{"compound": "B5P2AsSb2", "space_group": "C2", "system": "Bi-for-Sb substitution, on 1 of 8 sublattice sites", "method": "mBEEF", "computed maximum bandgap in the neighbourhood of the Fermi energy [eV]": 1.401, "computed highest occupied to lowest unoccupied eigenvalue gap [eV]": 1.401}
{"compound": "Cd2SnO4", "space_group": "Pbam", "system": "Cl substituting for O (5-fold site), 1 in 16", "method": "HSE06", "computed maximum bandgap in the neighbourhood of the Fermi energy [eV]": 1.460, "computed highest occupied to lowest unoccupied eigenvalue gap [eV]": 0.000}
{"compound": "LiNa3Cs2As2", "space_group": "Pm", "system": "neutral Cs vacancy (site 2 of 2), simulation box of 32 atoms", "method": "r2SCAN", "computed maximum bandgap in the neighbourhood of the Fermi energy [eV]": 0.777, "computed highest occupied to lowest unoccupied eigenvalue gap [eV]": 0.000}
{"compound": "RbKMgH4", "space_group": "I4mm", "method": "r2SCAN+D3(BJ)", "computed maximum bandgap in the neighbourhood of the Fermi energy [eV]": 3.943, "computed highest occupied to lowest unoccupied eigenvalue gap [eV]": 3.943}
{"compound": "Sr3Fe3Si2NbO14", "space_group": "P321", "method": "BLYP", "remark": "not the ground state", "computed maximum bandgap in the neighbourhood of the Fermi energy [eV]": 0.774, "computed highest occupied to lowest unoccupied eigenvalue gap [eV]": 0.774}
{"compound": "Na2K3I5", "space_group": "Immm", "system": "Te-for-I substitution (next to 4 K and 2 Na), on 1 of 15 sublattice sites", "method": "evGW@r2SCAN", "remark": "doubtful", "computed maximum bandgap in the neighbourhood of the Fermi energy [eV]": 3.437}
{"compound": "Ti3Cu2O8", "space_group": "C2/m", "system": "Zr-for-Ti substitution (site 1 of 2), on 1 of 6 sublattice sites", "method": "r2SCAN", "remark": "not the ground state", "computed maximum bandgap in the neighbourhood of the Fermi energy [eV]": 0.914, "computed highest occupied to lowest unoccupied eigenvalue gap [eV]": 0.914}
{"compound": "Y3CuSnS7", "space_group": "P63", "system": "Se substituting for S (site 1 of 3), 1 in 14", "method": "PBE0", "computed maximum bandgap in the neighbourhood of the Fermi energy [eV]": 3.339, "computed highest occupied to lowest unoccupied eigenvalue gap [eV]": 3.339}